Computed values

| compound | case | method | remark | shortest Hf–O bond length [Å] | largest bonded Hf–O distance [Å] | distance from surface Hf to the bonded Br atom of the adsorbate [Å] |
|---|---|---|---|---|---|---|
| monoclinic HfO2(-111) hydroxylated to 2.3 bridged and 2.3 terminal OH groups/nm² | surface Hf atom (bonded to 6 O, and to Br of the adsorbate; 1.7 Å below the adsorbate-free surface's top heavy atom; one of 2 alike) beside the adsorbed product of the step O-H* + HfBr4 → O-HfBr3* + HBr, coverage 0.76 × 10¹⁴ cm⁻² | r2SCAN+rVV10 | the product may have lower forms | 1.99 | 2.26 | 2.87 |